Simulation summary

With B2GP-PLYP-D3(BJ)//ωB97X-D3(BJ), we obtain for the gas-phase dissociative ionization e⁻ + ReO3Me → ReO2Me⁺ + O + 2 e⁻ (remark: not checked against measurements) a reaction threshold energy from thermochemistry at 0 K of 15.51 eV.
Calculations on the gas-phase dissociative ionization e⁻ + PCl2(OiPr) → PCl(OiPr) + Cl⁺ + 2 e⁻ with ωB97M-V//ωB97X-D3(BJ) (remark: not checked against measurements) yield a reaction threshold energy from thermochemistry at 0 K of 16.63 eV.
With r²SCAN-D4//ωB97X-D3(BJ), we obtain for dissociative ionization of gaseous HOF into OF + H⁺ + 2 e⁻ by electron impact (remark: not checked against measurements) a reaction threshold energy from thermochemistry at 0 K of 17.59 eV.
With B2GP-PLYP-D3(BJ)//ωB97X-D3(BJ), we obtain for the gas-phase ion-pair formation e⁻ + MoF3Cl2 → MoF3Cl⁺ + Cl⁻ + e⁻ (remark: not checked against measurements) a reaction threshold energy from thermochemistry at 0 K of 8.22 eV.
Calculations on the gas-phase dissociative ionization e⁻ + Hacac → CH3C(O)CHC(CH2)OH + H⁺ + 2 e⁻ (parent molecule: acetylacetone (enol)) with ωB97M-V//ωB97X-D3(BJ) yield a reaction threshold energy from thermochemistry at 0 K of 17.34 eV.
With ωB97M-V//ωB97X-D3(BJ), we obtain for the gas-phase dissociative electron attachment e⁻ + AlH(SMe) → AlH + SMe⁻ (remark: not checked against measurements) a reaction threshold energy from thermochemistry at 0 K of 0.43 eV.
With B2GP-PLYP-D3(BJ)//ωB97X-D3(BJ), we obtain for the gas-phase dissociative electron attachment e⁻ + GeH3Ph → GeH2Ph⁻ + H (remark: not checked against measurements) a reaction threshold energy from thermochemistry at 0 K of 1.77 eV.
With CCSD(T)//ωB97X-D3(BJ), we obtain for the gas-phase ion-pair formation e⁻ + ZnCl(OiPr) → Zn(OiPr)⁺ + Cl⁻ + e⁻ (remark: not checked against measurements) a reaction threshold energy from thermochemistry at 0 K of 9.03 eV.